Computed values

compound & space group & case & theory & remark & result & experiment \\
\hline
Ti$_{2}$TaNbCo$_{12}$ & P4/mmm, #123 & +1.6% strain applied along the [100] axis & DFT (r2SCAN) & - & density of states within about 0.4 eV of the Fermi energy 1.015 states/eV per atom; strain energy per atom 2.217 meV atom⁻¹; applied uniaxial stress (σ > 0 for tension) 4.041 GPa & - \\
WAlO$_{4}$ & P$\bar{4}$2$_{1}$m, #113 & - & N12 & doubtful: it includes the strain energy of another functional's geometry & ΔE relative to the Cmmm configuration 98.72 meV atom⁻¹ & - \\
kyanite (Al$_{2}$SiO$_{5}$) & - & under uniaxial strain of +3% in the [010] direction, other dimensions fixed & hybrid DFT (HSE06) & - & theoretical electronic band gap 7.4 eV & unstrained Al2SiO5 (kyanite, P-1): band gap = 9.4 eV (300 K, normal-incidence specular reflectance) \\
TaCoRu & P63/mmc & - & RPA@r2SCAN & - & formation energy from the elements -0.2 eV per atom & - \\
Nb$_{2}$TiCrN$_{4}$ & Imma, #74 & - & DFT (r2SCAN) & - & ρ$_{calc}$ 7.079 g/cm³; mean NN distance 2.123 angstrom; a-axis lattice constant 6.085 angstrom; lattice parameter b 6.109 angstrom; unit-cell parameter c 8.625 angstrom; average distance from the Nb site to its 6 nearest neighbors 2.210 angstrom & - \\
Ti$_{2}$RuSi$_{2}$ & P4/mbm, #127 & -1.6% strain applied along the [100] axis & DFT (PBEsol) & - & density of states within about 0.2 eV of the Fermi energy 0.616 states/eV per atom; strain energy per atom 2.854 meV atom⁻¹; applied uniaxial stress (σ > 0 for tension) -3.973 GPa & - \\
RaMgPH & P3m1, #156 & - & hybrid DFT (HSE06) & - & effective mass of electrons 0.34 m_0 & - \\
SbPSe$_{4}$ & P$\bar{1}$, #2 & - & rev-vdW-DF2 & - & cell volume per atom 27 A^3/atom & - \\
NbCo$_{2}$Ge & Fm$\bar{3}$m, #225 & - & DFT (r2SCAN) & - & total magnetic moment per atom 0.7 μB per atom & - \\
Nb4CrMoB4 & P4/m & on the lattice of Nb4CrCuB4 & r2SCAN+rVV10 & - & density of states within about 0.2 eV of the Fermi energy 0.316 states/eV per atom & - \\
BaSrIrO4 & Cmmm & - & DFT (r2SCAN) & - & theoretical electronic band gap 0.0 eV & - \\
Sr2HFBr2 & No. 115 & on the lattice of Ba2HFBr2 & MS2 & doubtful & direction-averaged hole mass m$_{h}$ (harmonic mean) 1.367 m_0 & - \\